AlHoNi4 in Cmmm, (201) surface plane, no spin; DFT (r2SCAN); surface formation energy 2.04 J/m²
film of tungsten (110) [Im-3m] on strontium metaantimonate (10-11) [P-31m]; r2SCAN+rVV10 with HSE06 band edges (remark: this method failed a lab check: a barrier's change between two metals on one substrate); Schottky barrier to the conduction band 0.264 eV; Schottky barrier to the valence band 4.59 eV
zinc tungstate (010) covered by rhodium (111); r2SCAN+rVV10 (remark: this method failed a lab check: a work of adhesion's change between two substrates); work of separation 1.22 J/m²; adhesion work (no more than twice the surface energy of the metal) 1.22 J/m²; wetting angle θ 123 degrees
barium stannate (100) [Pm-3m]/magnesium germanium phosphide (001) [I-42d]; r2SCAN+rVV10 with HSE06 band edges; valence-band edge of BaSnO3 above that of MgGeP2 -2.27 eV; conduction-band edge of BaSnO3 above that of MgGeP2 -1.77 eV